{"formula": "ZrGeO₄ (zirconium germanate)", "sg": "#141", "xc": "DFT (r2SCAN)", "formation energy from the elements [eV/atom]": -2.77}
{"formula": "LiNO₃ (lithium nitrate)", "sg": "#167", "xc": "rev-vdW-DF2", "formation energy from the elements [eV/atom]": -1.09, "measured": "formation enthalpy -482.3 kJ/mol (trigonal, 298 K)"}
{"formula": "orthorhombic barium indate", "xc": "hybrid DFT (HSE06)", "formation energy from the elements [eV/atom]": -2.11}
{"formula": "Sc3ZnGa3", "sg": "Cmcm", "xc": "DFT (r2SCAN)", "formation energy from the elements [eV/atom]": -0.57}
{"formula": "Ba2 In3 Pt1", "sg": "#8", "xc": "DFT (r2SCAN)", "formation energy from the elements [eV/atom]": -0.69}
{"formula": "InZrS2", "sg": "P-3m1", "xc": "DFT (r2SCAN)", "formation energy from the elements [eV/atom]": -1.31}
{"formula": "KMgH₃ (potassium magnesium hydride)", "sg": "#221", "xc": "r2SCAN+rVV10", "formation energy from the elements [eV/atom]": -0.38}
{"formula": "Y6Ir2O", "sg": "C2/m", "xc": "DFT (r2SCAN)", "formation energy from the elements [eV/atom]": -1.18}
{"formula": "Ag1 In3 P2 Te2", "sg": "#115", "xc": "hybrid DFT (HSE06)", "formation energy from the elements [eV/atom]": -0.35}
{"formula": "B1 Y1", "sg": "#166", "xc": "r2SCAN+rVV10", "formation energy from the elements [eV/atom]": -0.43}
{"formula": "Hg3ZnTe4", "sg": "I-42m", "xc": "r2SCAN+rVV10", "formation energy from the elements [eV/atom]": -0.25}
{"formula": "GeSb₂Te₄ (GST124)", "sg": "#166", "xc": "HSE06+D3", "formation energy from the elements [eV/atom]": -0.12, "measured": "formation enthalpy -79.14 kJ/mol (layered tetradymite-like, 298 K, silver-saturated, extrapolated from 455-505 K, EMF of galvanic cells)"}
{"formula": "Er6 Ni2 Sn1", "sg": "#71", "xc": "DFT (r2SCAN)", "formation energy from the elements [eV/atom]": -0.45}
{"formula": "Ba1 Cs2 O6 Te2", "sg": "#166", "xc": "DFT (r2SCAN)", "formation energy from the elements [eV/atom]": -1.80}
{"formula": "O16 P3 V1 Zn6", "sg": "#1", "xc": "DFT (r2SCAN)", "formation energy from the elements [eV/atom]": -2.13}
{"formula": "ordered In₀.₅Al₀.₅Se", "sg": "#140", "xc": "hybrid DFT (HSE06)", "formation energy from the elements [eV/atom]": -0.81}
{"formula": "Na1 O6 Rb1 Ta2", "sg": "#123", "xc": "r2SCAN+rVV10", "formation energy from the elements [eV/atom]": -2.91}
{"formula": "ZnMoO4", "sg": "P2/c", "xc": "DFT (r2SCAN)", "formation energy from the elements [eV/atom]": -1.98, "measured": "ZnMoO4 (P-1): formation enthalpy -1139.7 kJ/mol"}
{"formula": "Al1 N1 O1 Zn1", "sg": "#29", "xc": "DFT (r2SCAN)", "formation energy from the elements [eV/atom]": -1.69}
{"formula": "Ca1 Ge1", "sg": "#63", "xc": "optB86b-vdW", "formation energy from the elements [eV/atom]": -0.74}
{"formula": "ZrTi4C5", "sg": "R-3m", "case": "no spin", "xc": "DFT (r2SCAN)", "formation energy from the elements [eV/atom]": -0.94}
{"formula": "Ge7 O16 Ti1", "sg": "#71", "xc": "hybrid DFT (HSE06)", "formation energy from the elements [eV/atom]": -1.87}
{"formula": "Ti (titanium)", "sg": "#225", "xc": "DFT (r2SCAN)", "formation energy from the elements [eV/atom]": 0.09}
{"formula": "Ni2 O8 Te3", "sg": "#15", "xc": "r2SCAN+U", "formation energy from the elements [eV/atom]": -1.23}